Computed values

compound	symmetry	case	method	remark	E_vac − E_VBM [eV]
Cd4ZnSeTe4(0 1 0) surface	Cm, No. 8	8.9 Å film	HSE06	-	5.9
Na2CdSTe(11-20) surface	P3m1, No. 156	6.8 Å film	MS-PBEl	-	4.8
Fr2TaOCl5	I4mm	(100) surface, 3.5 Å film	SOGGA	-	6.2
GeTe (germanium telluride)	P3m1, No. 156	nanosheet, 3 layers	HSE03+SOC	doubtful: this k-mesh is coarse for a metal	4.8
ScSb5Se6Te3	-	sheet	SCAN+rVV10	doubtful	4.9
In7GaSe5S3	Pm, No. 6	nanosheet, 2 layers	r²SCAN+D3(BJ)	doubtful	5.9
Cd4ZnS4Se(0 1 0) surface	Imm2, No. 44	8.1 Å film	GGA-PBEsol	-	5.8
PbSnSe2(1 0 0) surface	P4/nmm, No. 129	8.5 Å film	r²SCAN	-	4.5